Crystal; Theory; Remark; Result
single adsorbed Al atom on Al(111) surface-alloyed with Pb to 25% of the top layer; transition-state theory on PBEsol; "not checked against measurements; the adatom is metastable, as it's lower once it enters or rearranges the surface; the added element's arrangement is assumed; the prefactor is assumed, and may be tenfold off"; "rate per path of the adatom exchange mechanism with a surface-layer atom at 25 °C 1200 s⁻¹; rate per path of the adatom exchange mechanism with a surface-layer atom at 100 °C 130000 s⁻¹; rate per path of the adatom exchange mechanism with a surface-layer atom at 250 °C 3.1e+07 s⁻¹; rate per path of the adatom exchange mechanism with a surface-layer atom at 400 °C 7e+08 s⁻¹"
Co monomer on Mo(110) with a quarter of the first-layer atoms replaced by Ag; transition-state theory on PBEsol with r2SCAN+rVV10's prefactor; "not checked against measurements; functionals disagree on its spin; the added element's arrangement is assumed; the prefactor is assumed, and may be tenfold off"; "rate per path of the adatom exchange mechanism with a surface-layer atom at 25 °C 1.6e-12 s⁻¹; rate per path of the adatom exchange mechanism with a surface-layer atom at 100 °C 1.2e-07 s⁻¹; rate per path of the adatom exchange mechanism with a surface-layer atom at 250 °C 0.047 s⁻¹; rate per path of the adatom exchange mechanism with a surface-layer atom at 400 °C 59 s⁻¹"
lone Ti ad-atom on Au(100); transition-state theory on r2SCAN+rVV10; "this method missed its lab check on barriers; the adatom is metastable, as it's lower once it enters or rearranges the surface; functionals disagree on its spin; the prefactor is assumed, and may be tenfold off; only a scale, as the barrier is under 3 kT"; rate per path of the adatom exchange mechanism with a surface-layer atom at 400 °C 4e+11 s⁻¹
W monomer on Cu(111) with a quarter of the first-layer atoms replaced by Au; transition-state theory on PBEsol with r2SCAN+rVV10's prefactor; "not checked against measurements; the added element's arrangement is assumed; the prefactor is assumed, and may be tenfold off"; "rate per path of the adatom exchange mechanism with a surface-layer atom at 25 °C 2.5 s⁻¹; rate per path of the adatom exchange mechanism with a surface-layer atom at 100 °C 580 s⁻¹; rate per path of the adatom exchange mechanism with a surface-layer atom at 250 °C 290000 s⁻¹; rate per path of the adatom exchange mechanism with a surface-layer atom at 400 °C 9.2e+06 s⁻¹"
lone Bi ad-atom on Ag(100); transition-state theory on r2SCAN+rVV10; "this method missed its lab check on barriers; the prefactor is assumed, and may be tenfold off"; "rate per path of the adatom exchange mechanism with a surface-layer atom at 25 °C 0.26 s⁻¹; rate per path of the adatom exchange mechanism with a surface-layer atom at 100 °C 96 s⁻¹; rate per path of the adatom exchange mechanism with a surface-layer atom at 250 °C 82000 s⁻¹; rate per path of the adatom exchange mechanism with a surface-layer atom at 400 °C 3.5e+06 s⁻¹"
lone Pb ad-atom on Pt(100); transition-state theory on r2SCAN+rVV10; "this method missed its lab check on barriers; the prefactor is assumed, and may be tenfold off"; "rate per path of the adatom exchange mechanism with a surface-layer atom at 25 °C 8.8e-05 s⁻¹; rate per path of the adatom exchange mechanism with a surface-layer atom at 100 °C 0.16 s⁻¹; rate per path of the adatom exchange mechanism with a surface-layer atom at 250 °C 840 s⁻¹; rate per path of the adatom exchange mechanism with a surface-layer atom at 400 °C 97000 s⁻¹"
lone In ad-atom on Fe(100); transition-state theory on RPBE; "the same calculation in r2SCAN+rVV10 missed its lab check on barriers; the prefactor is assumed, and may be tenfold off"; "rate per path of the adatom exchange mechanism with a surface-layer atom at 25 °C 70 s⁻¹; rate per path of the adatom exchange mechanism with a surface-layer atom at 100 °C 9400 s⁻¹; rate per path of the adatom exchange mechanism with a surface-layer atom at 250 °C 2.5e+06 s⁻¹; rate per path of the adatom exchange mechanism with a surface-layer atom at 400 °C 5.6e+07 s⁻¹"
lone Ir ad-atom on Ni(100); transition-state theory on RPBE; "the same calculation in r2SCAN+rVV10 missed its lab check on barriers; the prefactor is assumed, and may be tenfold off"; "rate per path of the adatom exchange mechanism with a surface-layer atom at 25 °C 0.00030 s⁻¹; rate per path of the adatom exchange mechanism with a surface-layer atom at 100 °C 0.47 s⁻¹; rate per path of the adatom exchange mechanism with a surface-layer atom at 250 °C 2100 s⁻¹; rate per path of the adatom exchange mechanism with a surface-layer atom at 400 °C 220000 s⁻¹"